Computed values

Ni4Pd3Pt (No. 139); PBEsol; average DOS within approximately ±0.2 eV of the Fermi level: 1.570 states/eV per atom; spin polarisation of the electronic states near the Fermi level: -68.61 %; Voigt–Reuss–Hill shear modulus: 88.99 GPa; Hill Young's modulus EH: 235.3 GPa; elastic modulus C11: 309.6 GPa; elastic modulus C12: 169.3 GPa
Ag2Cu7 (Immm); optB86b-vdW; average DOS within approximately ±0.2 eV of the Fermi level: 0.268 states/eV per atom
MnPd (No. 123), (001)-plane biaxial strain: +2%; PBEsol+SOC (remark: not the ground state; doubtful: the k-mesh, or the interpolation on it, may be too coarse); average DOS within approximately ±0.2 eV of the Fermi level: 0.514 states/eV per atom
AgPd5 (No. 12), (001)-plane biaxial strain: +1%; PBEsol; average DOS within approximately ±0.2 eV of the Fermi level: 1.714 states/eV per atom; strain energy: 2.816 meV/atom; average in-plane stress (σxx + σyy)/2 (tensile > 0): 2.910 GPa
CrMo2N5W2 (No. 156), +0.75% uniaxial strain parallel to [0001]; r2SCAN; average DOS within approximately ±0.2 eV of the Fermi level: 0.655 states/eV per atom; strain energy: 1.160 meV/atom; stress along the uniaxial loading direction (positive for tension): 5.035 GPa
FeNiSe (No. 164); LDA (VWN); average DOS within approximately ±0.2 eV of the Fermi level: 0.786 states/eV per atom; spin polarisation of the electronic states near the Fermi level: -15.61 %; largest local spin magnetic moment μ_spin: 2.387 Bohr magnetons
CoCu2GeSe4 (No. 121); PBEsol (remark: not the ground state); average DOS within approximately ±0.2 eV of the Fermi level: 0.554 states/eV per atom; spin polarisation of the electronic states near the Fermi level: -42.03 %; largest local spin magnetic moment μ_spin: 1.757 Bohr magnetons
C2V2Zr (No. 166); r2SCAN; average DOS within approximately ±0.2 eV of the Fermi level: 0.376 states/eV per atom